Calculated properties

We ran LAK on r2SCAN geometries on an O atom (bonded to 2 Ga and 1 Zn; to 1 In, 1 Ga and 1 Zn without the defect; 2.14 Å from the defect) at an O vacancy (charge +2; the missing O was bonded to 2 In, 1 Ga and 1 Zn; nearest metals Ga at 2.1 Å, In at 2.2 Å, In at 2.7 Å, Zn at 2.9 Å and Ga at 3.1 Å) in amorphous InGaZnO4 of low density (4.75 g/cm³) (remark: such values missed their lab check; a learned potential made the glass; includes a lasting rearrangement of the glass) and found that its ¹⁷O C_Q is 4.37 MHz.
We ran LAK on r2SCAN geometries on an O atom (bonded to 4 In; 2.44 Å from the defect) at an O vacancy holding two H (charge +2; as one H on metal and a hydroxyl; the missing O was bonded to 3 In; nearest metals In at 2.1 Å, In at 2.5 Å, Zn at 2.8 Å, In at 2.9 Å and Zn at 3.4 Å) in amorphous indium gallium zinc oxide with an atomic ratio of In:Ga:Zn = 4:2:3 (remark: such values missed their lab check; a learned potential made the glass) and found that its ¹⁷O C_Q is 2.69 MHz.
When an O atom (bonded to 1 Ga and 2 Zn at 1.83 to 1.94 Å) in amorphous Ga-Zn oxide (Ga:Zn = 1:5) (defect-free, quenched sample 1) is calculated with HSE06 on r2SCAN geometries (remark: such values missed their lab check; a learned potential made the glass), the ¹⁷O C_Q is 5.46 MHz.
When an O atom (bonded to 2 Ga and 2 Zn; 2.93 Å from the defect) at interstitial H (charge +1; as a hydroxyl; nearest metals Zn at 2.3 Å, Zn at 2.3 Å, In at 2.6 Å, Ga at 2.8 Å and In at 3.0 Å) in amorphous indium gallium zinc oxide with an atomic ratio of In:Ga:Zn = 2:1:1 is calculated with HSE06 on r2SCAN geometries (remark: such values missed their lab check; a learned potential made the glass), the ¹⁷O C_Q is -2.34 MHz.
When an O atom (bonded to 2 In and 2 Zn at 1.99 to 2.14 Å) in amorphous indium zinc oxide with an atomic In:Zn ratio of 1:2 (no defects, quench #2) is calculated with DFT-r2SCAN (remark: such values missed their lab check; a learned potential made the glass; the sign means little, as η is near 1), the ¹⁷O C_Q is 1.03 MHz and the electric-field-gradient (EFG) asymmetry η is 0.91.
We ran HSE06 on r2SCAN geometries on an O atom (bonded to 4 Zn; 2.91 Å from the defect) at interstitial H (charge -1; as H on metal; nearest metals Zn at 1.6 Å, In at 2.0 Å, Zn at 3.0 Å, Ga at 3.1 Å and Zn at 3.2 Å) in amorphous indium gallium zinc oxide with an atomic ratio of In:Ga:Zn = 5:1:6 (remark: such values missed their lab check; a learned potential made the glass; usually not the lowest form at this charge) and found that its ¹⁷O C_Q is -2.14 MHz.
We ran HSE06 on r2SCAN geometries on an O atom (bonded to 1 In and 3 Zn; 3.51 Å from the defect) at interstitial H (charge +1; as a hydroxyl; nearest metals Zn at 2.5 Å, Zn at 2.5 Å, Zn at 2.5 Å, In at 2.6 Å and In at 2.7 Å) in amorphous indium gallium zinc oxide with an atomic ratio of In:Ga:Zn = 2:1:2 (remark: such values missed their lab check; a learned potential made the glass; the structure isn't a minimum in HSE06; the sign means little, as η is near 1) and found that its ¹⁷O C_Q is -1.38 MHz.
When an O atom (bonded to 1 In and 2 Ga; 2.72 Å from the defect) at an O vacancy holding one H (charge -1; as H on metal; the missing O was bonded to 3 In; nearest metals In at 1.7 Å, In at 1.9 Å, In at 2.4 Å, Ga at 3.4 Å and In at 3.4 Å) in amorphous indium gallium oxide with an atomic In:Ga ratio of 1:1 is calculated with DFT-r2SCAN (remark: such values missed their lab check; a learned potential made the glass; metals trap two of the electrons, and in HSE06 such forms are almost never as stable as charge +1), the ¹⁷O C_Q is 4.94 MHz and the electric-field-gradient (EFG) asymmetry η is 0.54.
We ran LAK on r2SCAN geometries on an O atom (bonded to 3 Ga; 3.84 Å from the defect) at interstitial H (charge -1; as a hydroxyl; nearest metals Ga at 2.3 Å, In at 2.4 Å, Ga at 2.6 Å, Zn at 2.6 Å and In at 2.6 Å) in amorphous In-Ga-Zn oxide (In:Ga:Zn = 1:2:1) (remark: such values missed their lab check; a learned potential made the glass; metals trap two of the electrons, and in HSE06 such forms are almost never as stable as charge +1; includes a lasting rearrangement of the glass) and found that its ¹⁷O C_Q is 3.85 MHz.
When an O atom (bonded to 1 In, 1 Ga and 1 Zn; 3.05 Å from the defect) at an O vacancy (charge 0; the missing O was bonded to 2 Ga and 1 Zn; nearest metals Ga at 1.6 Å, Ga at 1.6 Å, Zn at 2.4 Å, Zn at 3.2 Å and Zn at 3.6 Å) in amorphous indium gallium zinc oxide with an atomic ratio of In:Ga:Zn = 1:1:2 is calculated with LAK on r2SCAN geometries (remark: such values missed their lab check; a learned potential made the glass), the ¹⁷O C_Q is 4.97 MHz.
When an O atom (bonded to 3 In and 1 Ga; 2.79 Å from the defect) at interstitial H (charge -1; as H on metal; nearest metals In at 1.8 Å, In at 1.9 Å, Ga at 2.8 Å, Ga at 3.0 Å and Ga at 3.7 Å) in amorphous indium gallium oxide with an atomic In:Ga ratio of 3:1 is calculated with LAK on r2SCAN geometries (remark: such values missed their lab check; a learned potential made the glass; usually not the lowest form at this charge), the ¹⁷O C_Q is 2.02 MHz.
We ran HSE06 on r2SCAN geometries on an O atom (bonded to 1 In and 2 Ga; 3.36 Å from the defect) at interstitial H (charge -1; as H on metal; nearest metals Ga at 1.5 Å, Ga at 2.8 Å, Ga at 3.1 Å, Ga at 3.3 Å and In at 3.4 Å) in amorphous indium gallium oxide with an atomic In:Ga ratio of 1:5 (remark: such values missed their lab check; a learned potential made the glass; usually not the lowest form at this charge) and found that its ¹⁷O C_Q is 5.82 MHz.